| Formula | Space group | Method | Magnetization M [μB/atom] |
|---|---|---|---|
| Au<sub>2</sub>Al | No. 62 | r²SCAN | 0.00 |
| Li<sub>3</sub>ScZn<sub>4</sub> | No. 122 | r²SCAN | 0.00 |